Calculated properties

1. Ge2Hf2TaV (space group Immm): r2SCAN bulk elastic modulus 166 GPa
2. AlPt2SnSr (space group P4/nmm): r2SCAN occupation n_5d per Pt atom 9.2, EF-referenced center of mass of the occupied Pt 5d partial DOS -3.54 eV, occupation n_3p per Al atom 2.2, EF-referenced center of mass of the occupied Al 3p partial DOS -3.31 eV, occupation n_5s per Sn atom 1.5, EF-referenced center of mass of the occupied Sn 5s partial DOS -7.89 eV
3. Ag2Bi2Ca (space group Cmcm): r2SCAN+rVV10 (remark: metallic, and in good metals electrons carry most of the heat) K/G 2.65, vl 2.87 km s⁻¹, transverse sound velocity 1.44 km s⁻¹, average sound velocity 1.61 km s⁻¹, θ_Debye 164 K, κL,min 0.37 W/m·K
4. CdF6KPd (space group Imma): r2SCAN occupation n_3p per K atom 6.0, normalized first moment of the occupied K 3p projected density of states about the VBM -11.35 eV, occupation n_4d per Cd atom 10, normalized first moment of the occupied Cd 4d projected density of states about the VBM -6.66 eV, occupation n_4d per Pd atom 7.9, normalized first moment of the occupied Pd 4d projected density of states about the VBM -2.94 eV
5. F7K3Mo (space group Cm): r2SCAN+U dNN(Mo–F) 2.01 Å, dNN(K–F) 2.56 Å
6. Ti2MnIr2CuAl2 (space group P-4m2): r2SCAN interband imaginary permittivity ε″ at 0.5 eV 34, interband imaginary permittivity ε″ at 0.75 eV 30, interband imaginary permittivity ε″ at 1 eV 15, interband imaginary permittivity ε″ at 1.25 eV 16, interband imaginary permittivity ε″ at 1.5 eV 17, interband imaginary permittivity ε″ at 2 eV 21
7. InScY3 (space group Cmcm): r2SCAN maximum spin moment within an atomic sphere 0.67 μB
8. InPd4Sn3Sr2 (space group P-4m2): r2SCAN L* (CIELAB colour) 86, colour parameter a* -3, CIE b* 20, C* value in CIELAB color space 20
9. AgCl6KTl (space group C2): r2SCAN+rVV10 average volume per atom 28.7 Å³/atom
10. Ba2Pt2In3Sn (space group Cm): r2SCAN occupation n_5p per In atom 2.3, EF-referenced center of mass of the occupied In 5p partial DOS -2.68 eV, occupation n_5s per Sn atom 1.5, EF-referenced center of mass of the occupied Sn 5s partial DOS -7.35 eV, occupation n_5p per Sn atom 3.0, EF-referenced center of mass of the occupied Sn 5p partial DOS -2.81 eV
11. CdO6PtSr2 (space group P21/c): r2SCAN magnetization M 0.20 μ_B/atom
12. AuLaO (space group R-3m): r2SCAN formation energy from the elements -2.33 eV per atom
13. Ca2PdPt2 (space group C2/c): r2SCAN real part of the dielectric constant at a wavelength of 633 nm -0.44, absorptive part ε2 of the complex permittivity for 633 nm light 18
14. KNaSe (space group Pnma): r2SCAN+rVV10 main component Vzz of the EFG tensor at K 1.14 ×10²¹ V/m², (Vxx − Vyy)/Vzz at the K site 0.16, K quadrupolar coupling magnitude 1.66 MHz, highest pure quadrupole resonance frequency of potassium 0.835 MHz, main component Vzz of the EFG tensor at Na 0.23 ×10²¹ V/m², (Vxx − Vyy)/Vzz at the Na site 0.04
15. Ge4LaNi6 (space group P-6m2): r2SCAN Drude plasma frequency 3.21 eV, RMS Fermi velocity 3.10 ×10⁵ m/s, λ × ρ0 16.3 ×10⁻¹⁶ Ω m², ωp,min 2.86 eV, largest principal plasma frequency 3.81 eV, ρλ product along the best axis 11.0 ×10⁻¹⁶ Ω m²
16. FeIr2Ru (space group P4/mmm): r2SCAN unscreened Drude plasma energy 5.21 eV, minimum principal-axis bare plasma energy ħω_p,min 3.30 eV, plasmonic quality factor −ε1/ε2 at 633 nm 0.34, solar absorptivity of the opaque material 26 %, fraction of daylight transmitted by a 10-nm-thick film 9 %, width of the photon-energy range with hyperbolic dispersion 0.00 eV
17. FeHfSbO6 (space group P42nm): r2SCAN+U electron eff. mass (ab plane) 21 m_e, me* along c 1.5 m_e
18. Mo4PdTi5 (space group P4/mmm): r2SCAN formation energy from the elements -0.17 eV per atom
19. PtTi5Zn4 (space group P4/mmm): r2SCAN bulk resistivity times mean free path along the axis where the product is largest 38.9 ×10⁻¹⁶ Ω m²
20. GdHO5S (space group P21/c): r2SCAN magnetization M 0.00 μ_B/atom
21. Cr2GaMo (space group P42/mmc): r2SCAN bulk resistivity times mean free path along the axis where the product is largest 23.9 ×10⁻¹⁶ Ω m²
22. PaSn4Ti6 (space group R-3m): r2SCAN magnitude of the Pa spin magnetic moment with spin-orbit coupling 0.73 μB, magnitude of the Ti spin magnetic moment with spin-orbit coupling 0.73 μB, net spin moment μS from a spin-orbit calculation 4.55 μB per formula unit
23. AuGe3La3 (space group Imm2): r2SCAN occupation n_5d per La atom 2.1, EF-referenced center of mass of the occupied La 5d partial DOS -2.03 eV, occupation n_4f per La atom 0.1, EF-referenced center of mass of the occupied La 4f partial DOS -1.62 eV, occupation n_5d per Au atom 9.5, EF-referenced center of mass of the occupied Au 5d partial DOS -5.21 eV
24. F8Fe3Fr2 (space group C2/m): HSE06 computed band gap 2.90 eV